Simulation summary

Task: estimate the r2SCAN result for Mg2In3GaO8 in #166.
Answer: volume 12 Å³ per atom

Q: What does MACE-MPA-0 (machine-learned potential) give for LaAu2Zn2 in #139 (+1% uniaxial strain parallel to [001])?
A: The energy relative to the unstrained cell is 0.197 meV/atom and the uniaxial stress, positive in tension is 0.307 GPa.

Task: estimate the r2SCAN result for Sn2SeS3 in #166 ((0001) plane strained biaxially by -2.4%).
Answer: lattice constant a 7.344 Å, lattice constant c 18.21 Å, density 4.832 g/cm³, mean distance to the nearest neighbour 2.588 Å, shortest distance from Sn to its first shell of neighbours 2.571 Å and longest distance from Sn to its first shell of neighbours 2.670 Å

Task: estimate the HISS+SOC result for GaAl3N2As2 in #156.
Answer: volume 16 Å³ per atom

Task: estimate the r2SCAN result for Ga2SbS4 in I4/m (+1.6% biaxial strain in the (001) plane).
Answer: strain normal to the (001) plane -0.232 %

Q: What does GFN1-xTB (tight binding) give for Nb7Au in #123?
A: The shear modulus (Hill average) is 39.01 GPa, the Young's modulus (Hill average) is 105.2 GPa, the elastic constant C11 is 136.6 GPa, the elastic constant C12 is 94.26 GPa, the elastic constant C13 is 107.9 GPa and the elastic constant C33 is 150.3 GPa.

Task: estimate the LDA result for MoFe2ScN in #123 (remark: not the ground state; doubtful: it includes the strain energy of another functional's geometry).
Answer: formation energy -0.4 eV per atom

Q: What does r2SCAN give for SrO2 in Cmcm (+2% biaxial strain in the (001) plane, other dimensions held)?
A: The static dielectric constant is 7.